First-principles data

At the r2SCAN+rVV10 with HSE06 band edges level, Fm-3m Co2MnSi(110) on Pnma CaZrO3(001), fit 2 (remark: this method failed a lab check: a barrier's change between two metals on one substrate) shows an electron barrier of 1.80 eV and a hole barrier of 3.83 eV.

At the r2SCAN with HSE06 band edges level, Co2Si on BeTe(001) (remark: this method failed a lab check: a barrier's change between two contacts on one III–V crystal; this method failed a lab check: a barrier's change between two nitrides or other such compounds on Si or Ge) shows an electron barrier of 2.16 eV and a hole barrier of 0.248 eV.

At the r2SCAN+rVV10 with HSE06 band edges level, Pmc21 ScAlN2(010) [wurtzite (10-10)] on P42/mbc SeO2(100) shows a valence offset (film less substrate) of 0.856 eV and a conduction offset (film less substrate) of 0.0481 eV.

At the r2SCAN+rVV10 level, I4/mmm Pt2Si(101) on P42/nmc ZrO2(001) (remark: this method failed a lab check: work of separation) shows a work of separation of 0.843 J/m².